r2SCAN meta-GGA predicts that NbS [P-6m2, no. 187] has a shear modulus of 106 GPa and a Young modulus of 269 GPa.

r2SCAN meta-GGA gives CaFe2O4 [Pnma] a ρ of 4.85 g/cm³, a ΔE vs. competing phases of 19 meV atom⁻¹ and a cohesive energy of 5.39 eV/atom. Experiment gives it a density of 4.68 g/cm³.

G0W0@r2SCAN (with r2SCAN's spin-orbit coupling added) predicts that MgGa2SnN4 [Pmn21] has a calculated smallest direct gap from G0W0 with spin-orbit coupling of 2.84 eV and a calculated G0W0+SOC direct–fundamental gap difference of 0.00 eV.

r2SCAN+U gives Cr2MoO6 [P42/mnm] (temperature: 300) (remark: without scattering by spins) a r2SCAN+U Boltzmann-transport lattice thermal conductivity κ<sub>l</sub> along the highest-κ direction at 300 K of 24.90 W/mK, an average κ<sub>L</sub> at 300 K without isotope scattering (r2SCAN+U, phonon BTE) of 23.96 W/mK, a lattice thermal conductivity along the a axis at 300 K from the Boltzmann transport equation with r2SCAN+U of 22.47 W/mK, a κ<sub>lat</sub>,b (300 K, BTE, r²SCAN+U) of 22.47 W/mK and a κ<sub>L</sub> along c at 300 K (r2SCAN+U, phonon BTE) of 24.90 W/mK.